| Crystal | System | Functional | Remark | Nuclear quadrupole coupling constant C_Q of ⁷¹Ga [MHz] |
|---|---|---|---|---|
| amorphous InGaZnO4 of low density (4.75 g/cm³) | Ga atom (bonded to 4 O at 1.80 to 1.92 Å), defect-free, quenched sample 1 | LAK on r2SCAN geometries | such values missed their lab check; a learned potential made the glass | -21.5 |